Computed values

Q: What does DFT-PBEsol give for HfZr2TaO8 in P-4m2 (-3% biaxial strain in the (100) plane, other dimensions held)?
A: The mean nearest-neighbour distance is 2.082 Å, the minimum distance from Zr to its nearest neighbors is 2.080 Å and the maximum distance from Zr to its first-shell neighbors is 2.254 Å.

Task: estimate the DFT-PBE result for HfV₂MoN₄ in P2/m (-2.4% biaxial strain in (001), no Poisson relaxation).
Answer: mean nearest-neighbour distance 2.109 Å, minimum distance from V to its nearest neighbors 2.101 Å and maximum distance from V to its first-shell neighbors 2.171 Å

Task: estimate the DFT-PBE result for MgCo₆Ge₆ in P6/mmm (+1% biaxial strain in (101̄0), no Poisson relaxation).
Answer: mean nearest-neighbour distance 2.467 Å, minimum distance from Co to its nearest neighbors 2.434 Å and maximum distance from Co to its first-shell neighbors 2.647 Å

Task: estimate the DFT-PBE result for NbMoTe3 in P21/m (on the lattice of NbMoSe3).
Answer: mean nearest-neighbour distance 2.636 Å and average distance from the Te site to the atoms in its nearest-neighbour shell 2.702 Å

Q: What does DFT-PBEsol give for PtNi₃ in Pmmm (+2.4% axial strain along [010] at fixed cross-section)?
A: The mean nearest-neighbour distance is 2.485 Å, the minimum distance from Ni to its nearest neighbors is 2.427 Å and the maximum distance from Ni to its first-shell neighbors is 2.681 Å.

Task: estimate the PBE+D3(BJ) result for Li₂C₃ in C2/m (with the lattice vectors of Li₂N₃).
Answer: mean nearest-neighbour distance 1.663 Å and average C-site bond length (2 nearest neighbors) 1.441 Å

Task: estimate the DFT-PBEsol result for delafossite AgInO₂ in R3̄m (+1% biaxial strain in (0001), no Poisson relaxation).
Answer: mean nearest-neighbour distance 2.100 Å, minimum distance from O to its nearest neighbors 2.071 Å and maximum distance from O to its first-shell neighbors 2.189 Å

Task: estimate the DFT-PBEsol result for an atomically thin sheet of ordered PbS₀.₅Se₀.₅.
Answer: mean nearest-neighbour distance 2.721 Å, vertical height h between the lowest and highest atoms 2.774 Å, cell parameter a 4.249 Å, b lattice parameter 4.252 Å and average Pb-site bond length (3 nearest neighbors) 2.885 Å

Q: What does DFT-PBEsol give for a sheet of WMoS2Se2 (-0.8% biaxial strain in its plane)?
A: The mean nearest-neighbour distance is 2.429 Å, the vertical height h between the lowest and highest atoms is 3.394 Å, the minimum distance from S to its nearest neighbors is 2.382 Å and the maximum distance from S to its first-shell neighbors is 2.395 Å.

Q: What does DFT-PBEsol give for FeRu in P4/nmm (+3% biaxial strain in (001), no Poisson relaxation)?
A: The mean nearest-neighbour distance is 2.540 Å, the minimum distance from Fe to its nearest neighbors is 2.454 Å and the maximum distance from Fe to its first-shell neighbors is 3.116 Å.

Task: estimate the DFT-PBEsol result for IrCuAl₃ in P3m1 (with the lattice vectors of NiCuAl₃).
Answer: mean nearest-neighbour distance 2.406 Å and average Ir-site bond length (11 nearest neighbors) 2.554 Å

Task: estimate the DFT-PBEsol result for ordered SnS₀.₅Te₀.₅ in C2/m (with the lattice vectors of Ge₂STe).
Answer: mean nearest-neighbour distance 2.780 Å and average Sn-site bond length (6 nearest neighbors) 2.842 Å

Q: What does DFT-PBEsol give for an atomically thin sheet of C (in-plane uniaxial ε = +4%, ⊥ shortest lattice translation)?
A: The mean nearest-neighbour distance is 1.432 Å, the vertical height h between the lowest and highest atoms is 0.000 Å, the minimum distance from C to its nearest neighbors is 1.432 Å, the maximum distance from C to its first-shell neighbors is 1.470 Å and the transverse in-plane strain ε_trans is -0.648 %.

Task: estimate the DFT-PBEsol result for SmSbTe in P4/nmm (strained +0.75% in shear between [110] and [001]).
Answer: mean nearest-neighbour distance 3.104 Å, minimum distance from Te to its nearest neighbors 3.134 Å and maximum distance from Te to its first-shell neighbors 3.241 Å

Q: What does DFT-PBEsol give for ordered Cd₀.₈Hg₀.₂Se₀.₄Te₀.₆ in Imm2 (+1% biaxial strain in (100), no Poisson relaxation)?
A: The mean nearest-neighbour distance is 2.749 Å, the minimum distance from Hg to its nearest neighbors is 2.823 Å and the maximum distance from Hg to its first-shell neighbors is 2.823 Å.

Q: What does DFT-PBE give for RuRhCo₂ in Cm (+2% biaxial strain in (010), no Poisson relaxation)?
A: The mean nearest-neighbour distance is 2.589 Å, the minimum distance from Co to its nearest neighbors is 2.567 Å and the maximum distance from Co to its first-shell neighbors is 2.692 Å.

Task: estimate the DFT-PBE result for Rb2Ba3Sr3 in R3m (on the lattice of Cs2Ba3Sr3).
Answer: mean nearest-neighbour distance 4.410 Å and average Rb-site bond length (8 nearest neighbors) 4.432 Å

Q: What does rVV10 give for SnTe in R3̄m (with the lattice vectors of GeTe)?
A: The mean nearest-neighbour distance is 3.088 Å and the average Sn-site bond length (3 nearest neighbors) is 3.088 Å.

Q: What does DFT-PBEsol give for GaVC₂ in R3m (with the lattice vectors of AlVC₂)?
A: The mean nearest-neighbour distance is 1.889 Å and the average Ga-site bond length (4 nearest neighbors) is 2.022 Å.

Task: estimate the DFT-PBEsol result for an atomically thin sheet of ordered WTe₀.₇₅S₁.₂₅ (biaxially strained in plane by -0.75%).
Answer: mean nearest-neighbour distance 2.483 Å, vertical height h between the lowest and highest atoms 3.489 Å, minimum distance from W to its nearest neighbors 2.368 Å and maximum distance from W to its first-shell neighbors 2.816 Å

Task: estimate the DFT-PBE result for ZnTe in F4̄3m (-3% biaxial strain in (110), no Poisson relaxation).
Answer: mean nearest-neighbour distance 2.616 Å, minimum distance from Te to its nearest neighbors 2.616 Å and maximum distance from Te to its first-shell neighbors 2.630 Å

Q: What does r²SCAN+D3(BJ) give for ordered SnS₁.₅Se₀.₅ in P3m1 (with the lattice vectors of W₂S₃Se)?
A: The mean nearest-neighbour distance is 2.530 Å and the average Sn-site bond length (6 nearest neighbors) is 2.552 Å.

Q: What does r²SCAN+D3(BJ) give for HfPtS₄ in P2/m (+1.5% biaxial strain in (100), no Poisson relaxation)?
A: The mean nearest-neighbour distance is 2.445 Å, the minimum distance from Hf to its nearest neighbors is 2.540 Å and the maximum distance from Hf to its first-shell neighbors is 2.544 Å.

Q: What does DFT-PBEsol give for HfRuSe₄ in P4/mmm (with the lattice vectors of HfSnSe₄)?
A: The mean nearest-neighbour distance is 2.832 Å and the average Ru-site bond length (4 nearest neighbors) is 2.809 Å.

Task: estimate the DFT-PBEsol result for Ba₂Mn₂Sb₂O in P6₃/mmc (with the lattice vectors of Ba₂Mn₂Bi₂O).
Answer: mean nearest-neighbour distance 2.553 Å and average Sb-site bond length (3 nearest neighbors) 2.823 Å

Task: estimate the DFT-PBEsol result for Ba2Nb2O7 in Cmc21 (on the lattice of Sr2Nb2O7).
Answer: mean nearest-neighbour distance 2.037 Å and average distance from the Ba site to the atoms in its nearest-neighbour shell 2.750 Å

Task: estimate the DFT-PBEsol result for ScNbNi₂ in Pm (+2.4% axial strain along [100] at fixed cross-section).
Answer: mean nearest-neighbour distance 2.591 Å, minimum distance from Sc to its nearest neighbors 2.595 Å and maximum distance from Sc to its first-shell neighbors 2.691 Å

Task: estimate the DFT (LDA) result for an atomically thin sheet of NbSSe.
Answer: mean nearest-neighbour distance 2.487 Å, vertical height h between the lowest and highest atoms 3.210 Å, cell parameter a 3.342 Å and average Nb-site bond length (6 nearest neighbors) 2.511 Å

Task: estimate the DFT-r2SCAN result for CsLaBi2O7 in P4/mmm (on the lattice of CsLaNb2O7).
Answer: mean nearest-neighbour distance 2.192 Å and average Bi-site bond length (5 nearest neighbors) 2.042 Å

Q: What does PBE+D3(BJ) give for ordered SnS₀.₇₅Se₀.₂₅Te in P3m1 (strained +5.4% in shear between [112̄0] and [11̄00])?
A: The mean nearest-neighbour distance is 2.748 Å, the minimum distance from Te to its nearest neighbors is 2.923 Å and the maximum distance from Te to its first-shell neighbors is 2.947 Å.

Task: estimate the PBE+D3(BJ) result for PbSnP₂ in R3m (+4.5% biaxial strain in (0001), no Poisson relaxation).
Answer: mean nearest-neighbour distance 2.601 Å, minimum distance from P to its nearest neighbors 2.503 Å and maximum distance from P to its first-shell neighbors 2.753 Å

Q: What does DFT-PBEsol give for Zr3HfO8 in P-4m2 (on the lattice of Zr3TiO8)?
A: The mean nearest-neighbour distance is 2.063 Å and the average Hf-site bond length (4 nearest neighbors) is 2.055 Å.